Task: estimate the r2SCAN+rVV10 result for monoclinic Be2H4NBr (space group C2).
Answer: calculated offset of the lowest direct gap above the band gap E_g in a free-standing single layer 0.36 eV, ionisation energy of a free-standing layer 5.97 eV, work function difference ΔΦ between the two faces of a free-standing layer 2.81 eV, calculated bandgap difference ΔE_g (isolated layer minus bulk crystal) -1.25 eV and net magnetic moment per unit area of a freestanding monolayer 0 μB per nm²